| Compound | Space group | System | Method | Cohesive energy [eV per atom] | observed |
|---|---|---|---|---|---|
| monoclinic Ga₄SnSe₇ (gallium tin selenide) | Pc | - | r2SCAN+rVV10 | 3.54 | - |
| rhombohedral K₃B₆O₁₀Br | R3m | - | r2SCAN meta-GGA | 6.01 | - |
| LiN3 | C2/m | - | r2SCAN+rVV10 | 4.22 | - |
| YAuGe | P63mc | - | r2SCAN meta-GGA | 4.73 | - |
| KDP-type NH₆AsO₄ | - | - | r2SCAN meta-GGA | 3.68 | - |
| In2Te3 | Imm2 | - | r2SCAN+rVV10 | 2.97 | In2Te3 (F-43m): cohesive energy 2.72 eV per atom (heats of formation) |
| α-YAl₃ | - | on the r2SCAN structure | RPA | 3.97 | - |
| cubic Cs₂TlAgBr₆ (cesium thallium silver bromide) | Fm3̄m | - | r2SCAN+rVV10 | 2.82 | - |